Calculated properties

| Compound | Symmetry | System | Theory | Result |
|---|---|---|---|---|
| InCu$_{4}$Tb(100) surface | F$\bar{4}$3m | outermost layer a half layer of Tb, subsurface 2 Cu | r²SCAN | change in distance of the outermost Tb atoms from the slab midplane on relaxation -0.23 Å |
| vacancy-ordered double perovskite cesium tin(IV) chloride(111) surface | Fm$\bar{3}$m | outermost layer CsCl$_{3}$, subsurface Sn | r2SCAN+rVV10 | change in distance of the outermost Cl atoms from the slab midplane on relaxation 0.02 Å; change in distance of the outermost Cs atoms from the slab midplane on relaxation -0.07 Å |
| VIn$_{2}$O$_{5}$(100) surface | Pna2$_{1}$ | outermost layer O, subsurface In, O, O and InV | r2SCAN+U | change in distance of the outermost O atoms from the slab midplane on relaxation 0.03 Å |
| Ti$_{2}$CN(0001) surface | R$\bar{3}$m | outermost layer a half layer of N, subsurface Ti | r²SCAN | change in distance of the outermost N atoms from the slab midplane on relaxation -0.27 Å |
| PdIn | Pm-3m | (111) surface, ending in half a plane of Pd over In | r²SCAN | change in distance of the outermost Pd atoms from the slab midplane on relaxation -0.41 Å |
| silver hollandite (Mn$_{4}$AgO$_{8}$) | - | (110) face, outermost layer a half layer of Ag, subsurface O | r²SCAN | change in distance of the outermost Ag atoms from the slab midplane on relaxation -0.40 Å |
| BaSrFe4O8 | P-31m | (0001) surface, ending in half a plane of Sr over 3 O | r2SCAN+U | change in distance of the outermost Sr atoms from the slab midplane on relaxation -0.31 Å |
| CaF2 | Fm-3m | (110) surface, ending in CaF2 over CaF2 | r²SCAN | change in distance of the outermost Ca atoms from the slab midplane on relaxation -0.16 Å; change in distance of the outermost F atoms from the slab midplane on relaxation 0.01 Å |
| Ni$_{2}$Ba$_{2}$Ge(0001) surface | R$\bar{3}$m | outermost layer Ba, subsurface Ni | r2SCAN+rVV10 | change in distance of the outermost Ba atoms from the slab midplane on relaxation -0.04 Å |
| rhombohedral AgBiSe2 | R-3m | (10-11) surface, ending in half a plane of Bi over Se | r²SCAN | change in distance of the outermost Bi atoms from the slab midplane on relaxation -0.15 Å |
| GaCo$_{4}$Mn$_{3}$(101) surface | I4/mmm | outermost layer a half layer of Ga, subsurface Co | r²SCAN | change in distance of the outermost Ga atoms from the slab midplane on relaxation -0.07 Å |
| Ho3FeB7 | Cmcm | (100) surface, ending in Ho3FeB7 over Ho3FeB7 | r²SCAN | change in distance of the outermost Ho atoms from the slab midplane on relaxation 0.18 Å; change in distance of the outermost Fe atoms from the slab midplane on relaxation -0.07 Å |
| Pt$_{3}$Y$_{5}$(0001) surface | P6$_{3}$/mcm | outermost layer a half layer of Y, subsurface Y$_{3}$Pt$_{3}$ | r²SCAN | change in distance of the outermost Y atoms from the slab midplane on relaxation 0.14 Å |
| AlCl3 | C2/m | (110) surface, ending in Cl over Cl and Al | r2SCAN+rVV10 | change in distance of the outermost Cl atoms from the slab midplane on relaxation 0.53 Å |
| Gd3Co2Ge4 | C2/m | (010) surface, ending in Gd3Co2Ge4 over Gd3Co2Ge4 | r²SCAN | change in distance of the outermost Co atoms from the slab midplane on relaxation -0.14 Å; change in distance of the outermost Gd atoms from the slab midplane on relaxation -0.04 Å; change in distance of the outermost Ge atoms from the slab midplane on relaxation 0.05 Å |
| PdBa$_{2}$S$_{3}$(001) surface | Immm | outermost layer S, subsurface Ba | r2SCAN+rVV10 | change in distance of the outermost S atoms from the slab midplane on relaxation 0.09 Å |
| InGeTe | R-3m | (0001) surface, ending in Te over In | r2SCAN+rVV10 | change in distance of the outermost Te atoms from the slab midplane on relaxation -0.01 Å |
| C15 uranium dialuminide(100) surface | - | outermost layer a half layer of Al, subsurface U | r²SCAN | change in distance of the outermost Al atoms from the slab midplane on relaxation -0.12 Å |
| Ga$_{2}$Ir$_{2}$La(001) surface | I4/mmm | outermost layer a half layer of La, subsurface Ga | r²SCAN | change in distance of the outermost La atoms from the slab midplane on relaxation -0.48 Å |
| C5H10N7NaO2 | P-1 | (101) surface, ending in H2O over N | r2SCAN+rVV10 | change in distance of the outermost O atoms from the slab midplane on relaxation -0.43 Å |
| As$_{2}$Se$_{2}$S(10$\bar{1}$4) surface | R$\bar{3}$m | outermost layer As, subsurface Se | r2SCAN+rVV10 | change in distance of the outermost As atoms from the slab midplane on relaxation -0.36 Å |
| Sc$_{2}$Se$_{2}$O$_{10}$Te(10$\bar{1}$) surface | P2$_{1}$/c | outermost layer a half layer of O, subsurface O, O, a half layer of O, 2 O, SeTe, O, Sc$_{2}$O$_{2}$, Se$_{2}$O$_{2}$, Sc$_{2}$O$_{2}$, O, SeTe, 2 O and 2 O | r²SCAN | change in distance of the outermost O atoms from the slab midplane on relaxation 0.26 Å |
| Ta$_{5}$TiC$_{3}$(10$\bar{1}$) surface | C2/m | outermost layer TiTa$_{2}$, subsurface Ta$_{6}$C$_{6}$ | r²SCAN | change in distance of the outermost Ta atoms from the slab midplane on relaxation -0.15 Å; change in distance of the outermost Ti atoms from the slab midplane on relaxation -0.12 Å |
| yttrium scandate(11$\bar{2}$0) surface | P6$_{3}$cm | outermost layer Sc$_{3}$O$_{6}$, subsurface Y$_{6}$O$_{6}$ | r²SCAN | change in distance of the outermost Sc atoms from the slab midplane on relaxation -0.21 Å |
| Sn$_{4}$PtPdCa$_{2}$(010) surface | Amm2 | outermost layer Sn4PtPdCa2, subsurface Sn4PtPdCa2 | r²SCAN | change in distance of the outermost Ca atoms from the slab midplane on relaxation -0.03 Å; change in distance of the outermost Pd atoms from the slab midplane on relaxation -0.19 Å; change in distance of the outermost Pt atoms from the slab midplane on relaxation -0.26 Å; change in distance of the outermost Sn atoms from the slab midplane on relaxation 0.18 Å |
| tellurium dioxide(010) surface | Ima2 | outermost layer O, subsurface TeO$_{2}$ | r²SCAN | change in distance of the outermost O atoms from the slab midplane on relaxation 0.34 Å |
| C$_{8}$H$_{12}$Cu$_{2}$O$_{8}$P$_{2}$(011) surface | P2$_{1}$/c | outermost layer H (out of HO), subsurface H (out of CH$_{2}$O$_{3}$), O, a half layer of H, 3 H, Cu, H, CHO$_{3}$ (out of CH$_{2}$O$_{3}$), O (out of HO) and CuC | r2SCAN+rVV10 | change in distance of the outermost H atoms from the slab midplane on relaxation -0.96 Å |
| In$_{3}$Y$_{9}$N$_{2}$(10$\bar{1}$0) surface | P$\bar{3}$m1 | outermost layer a half layer of YIn, subsurface 2 Y | r²SCAN | change in distance of the outermost Y atoms from the slab midplane on relaxation -0.19 Å; change in distance of the outermost In atoms from the slab midplane on relaxation -0.29 Å |
| gadolinium metaborate(010) surface | C2/c | outermost layer 2 B, subsurface 2 O | r²SCAN | change in distance of the outermost B atoms from the slab midplane on relaxation -0.39 Å |
| CuPd$_{3}$Zr$_{2}$(110) surface | P4mm | outermost layer CuPd3Zr2, subsurface CuPd3Zr2 | r²SCAN | change in distance of the outermost Zr atoms from the slab midplane on relaxation -0.01 Å; change in distance of the outermost Cu atoms from the slab midplane on relaxation -0.09 Å |
| Hf$_{2}$Ge(101) surface | I4/mcm | outermost layer Hf, subsurface Ge | r²SCAN | change in distance of the outermost Hf atoms from the slab midplane on relaxation -0.17 Å |
| Heusler SnNbNi$_{2}$(111) surface | - | outermost layer a half layer of Sn, subsurface Ni | r²SCAN | change in distance of the outermost Sn atoms from the slab midplane on relaxation -0.21 Å |